| compound | case | functional | remark | trap level Et(+1/0) above EV of monoclinic HfO₂ [eV] | (+1/0) charge transition level below the CBM of monoclinic HfO₂ [eV] | (+1/0) charge transition level above the VBM of amorphous SiO₂ [eV] | separation between the amorphous SiO₂ conduction-band edge and the +1/0 trap level, EC − Et [eV] |
|---|---|---|---|---|---|---|---|
| H interstitial near the m-HfO₂(001)/a-SiO₂ interface | distance to interface 2: 5.6 Å, in m-HfO₂, CN = 1 with O for charge +1, CN = 3 with Hf for charge -1 | HSE | one site in one model; a metastable level; the H stays a proton, with its electrons on the stack's own atoms; this method missed its lab check | 5.37 | 0.31 | 5.97 | 1.51 |